{"formula": "nitrogen substituting for oxygen in amorphous indium gallium zinc oxide (In:Ga:Zn = 2:1:2)", "case": "at an O site originally bonded to Zn at 1.88 Å, Ga at 2.07 Å, In at 2.16 Å, In at 2.34 Å", "xc": "r²SCAN", "remark": "a learned potential made the glass; not checked against measurements, and a related check on crystals missed; a single hole may be bound too weakly; one site in one model", "transition level below conduction band (+1/0) [eV]": 0.60, "transition level below conduction band (0/-1) [eV]": 0.52, "transition level above valence band (+1/0) [eV]": 0.56, "transition level above valence band (0/-1) [eV]": 0.64}
{"formula": "polar orthorhombic (space group No. 29) ZrO2 co-substituted with Gd (6.25% of cation sites) and Ce (3.12% of cation sites) plus compensating O-site vacancies (1.56% of O sites)", "case": "stress-free, one quasi-random Zr29Gd2CeO63 cell", "xc": "DFT-LDA", "remark": "not checked against measurements", "mean optical permittivity": 5.50}
{"formula": "aq. reaction producing Si(OH)(GeH3)2(SiH3) + H2 from H2O + SiH(GeH3)2(SiH3)", "case": "undissociated molecules at 1 mol/L in pure water, no explicit solvent", "xc": "LC-ωPBE-D3(BJ)/SMD//B3LYP-D4", "remark": "checked against only a few measurements", "Gibbs energy of reaction at 25 °C [kJ/mol]": -33.3}
{"formula": "loss of one H atom from adsorbed CH3CH(C)CH3 to the Al/Co-terminated CoAl(110) surface, leaving CH3C(C)CH3* and H*", "xc": "RPBE//rev-vdW-DF2", "remark": "not checked against measurements", "reaction energy (each species adsorbed separately) [eV]": -0.08}
{"formula": "Pca2_1 Hf0.5Zr0.5O2 (100) slab in vacuum (6 cation layers)", "case": "polar axis c, Hf and Zr in alternate planes, in-plane lattice relaxed, with areas as cut, bare, faces named by its polarization as cut", "xc": "r2SCAN+rVV10", "remark": "not checked against measurements; the film left that phase as it relaxed, and what it became depends on the search", "mean bond length of O bound to 2 cations (at the polarization's negative face) [Å]": 1.98, "mean Bader charge of O bound to 2 cations (at the polarization's negative face) [e]": -1.24, "mean bond length of O bound to 4 cations (at the polarization's negative face) [Å]": 2.21, "mean Bader charge of O bound to 4 cations (at the polarization's negative face) [e]": -1.37}
{"formula": "amorphous MoO3 with 4.1 OH per nm² (a model of molybdenum's native oxide)", "case": "reaction C3H9OSi* + H2 → C3H10OSi + H* at a full inhibitor layer of (dimethylamino)trimethylsilane (bound by SiMe3(NMe2) + H* → SiC3H9* + C2H7N; 2.7 per nm²), 1.46 nm² cell", "xc": "rev-vdW-DF2//r2SCAN+rVV10", "remark": "r2SCAN+rVV10 missed its lab check on layers' densities and losses; one patch of a glass that a learned potential made", "reaction energy (from the separated reactants to the adsorbed products) [eV]": 0.83, "reaction energy (from the separated reactants to the separated products) [eV]": 1.36, "desorption energy of the gaseous product [eV]": 0.53}
{"formula": "amorphous multicomponent oxide with In, Ga and Zn cations in a mole ratio of 3:1:1", "case": "H atom (neighbours Ga at 1.59 Å (which has 3 O), In at 2.17 Å (5 O); nearest O at 2.72 and 2.76 Å) at an O vacancy holding one H (charge +1; as H on metal; the missing O was bonded to 2 In, 1 Ga and 1 Zn; nearest metals Ga at 1.9 Å, In at 2.4 Å, In at 2.5 Å, Zn at 2.6 Å and In at 3.4 Å)", "xc": "HSE06 on r2SCAN geometries", "remark": "such values missed their lab check, which had only other elements; a learned potential made the glass", "quadrupole coupling C_Q of ²H [MHz]": 0.084, "field-gradient asymmetry η": 0.04}
{"formula": "diamond cubic Si", "sg": "Fd-3m, No. 227", "case": "interstitial O atom complexed with an interstitial N atom, charge 0, spin 1/2, about Cs symmetry, nucleus: N with 3 Si at 1.72 to 1.75 Å, part of the defect, 1.72 Å from the atom with the most spin", "xc": "HSE", "remark": "this charge is never the stable one", "net p spin on the atom (in its PAW sphere) [electrons]": 0.006}